DFT results

Task: estimate the DFT-PBE result for Pb2BiSbS6 (C2/m).
Answer: volume 27 Å³/atom

Q: What does SevenNet-l3i5 (machine-learned potential) give for IrCu (Pm-3m)?
A: The volume is 13 Å³/atom.

Q: What does PBE+D3(BJ) give for W3MoS4Te4 (Pm) (+1% uniaxial strain along [010])?
A: The volume is 21 Å³/atom.

Q: What does DFT-PBEsol give for ordered Cd0.8Hg0.2S (Imm2) (ε_biax = +2% in the (001) plane)?
A: The volume is 25 Å³/atom.

Task: estimate the DFT-PBE result for ScGeSbTe4 (F222).
Answer: volume 31 Å³/atom

Task: estimate the PET-OMat-S (machine-learned potential) result for Zr4Co4Sb3P (P-43m).
Answer: volume 18 Å³/atom

Q: What does EAM (force field) give for Fe4Co5Ni (P4/mmm)?
A: The volume is 11 Å³/atom.

Task: estimate the GFN1-xTB (tight binding) result for Si3C5 (P-43m).
Answer: volume 10 Å³/atom